DFT results

## Hf2ZrVMn2Si4 [Cm], ε_[010] = +1.6%, uniaxial
DFT-r2SCAN results
E_strain: 2.212 meV per atom
stress along the uniaxial loading direction (positive for tension): 2.819 GPa